## ZrAuCu4 (F-43m), +1.6% biaxial strain in the (111) plane, other dimensions held
EAM (force field) results
remark: without LO-TO splitting
maximum zone-center phonon frequency (no LO-TO splitting): 341 cm⁻¹

## PtAu (Pmma)
DFT-r2SCAN results
density of electronic states g(E) within roughly 0.2 eV on either side of the Fermi level: 0.671 states/eV per atom
mean Fermi speed: 5.029 10⁵ m/s